Simulation summary

compound & space group & system & theory & remark & result \\
\hline
alpha-cristobalite SiO$_{2}$ (101) surface, single silanol coverage 4.9 /nm² & - & reaction O-SiH2(NEt2)* + O3 → O-SiH2(NEtCHMe-OOOH)* (oxidant's insertion; following O-H* + SiH2(NEt2)2 → O-SiH2(NEt2)* + HNEt2; the grafted Si is bonded to one O of the surface), lateral cell area of 1.63 nm² & transition-state theory on HSE06-D3(BJ)//r²SCAN+rVV10 & not checked against measurements; one determinant describes ozone poorly; other bonds change too & base-10 logarithm of the per-site rate (s⁻¹, per free site) of barrier crossing from the gas at 1 Torr and 100 °C 0.2; base-10 logarithm of the per-site rate (s⁻¹, per free site) of barrier crossing from the gas at 1 Torr and 200 °C 0.4; base-10 logarithm of the per-site rate (s⁻¹, per free site) of barrier crossing from the gas at 1 Torr and 300 °C 0.5; base-10 logarithm of the per-site rate (s⁻¹, per free site) of barrier crossing from the gas at 1 Torr and 400 °C 0.7 \\
orthorhombic molybdenum mononitride (MoN) & Pnma & In diffusion by exchange with a vacancy, Mo-site substitution plus Mo vacancy, b < c < a cell convention & RPBE on r²SCAN geometries & not checked against measurements; the perfect host can distort, which makes this less sure; a structure wasn't relaxed in its final electronic state; activation energies built on it missed their lab check & migration energy along [010] 3.15 eV; upper bound on the migration barrier within the (100) plane 3.33 eV; E$_{m}$ (3D), upper bound 3.52 eV; peak energy of the highest impurity–vacancy exchange step, measured from the most strongly bound impurity–vacancy pair 0.50 eV \\